Computed values

Al₂Np₂O₅ (#123); r2SCAN meta-GGA; magnetic moment 0.00 μB/atom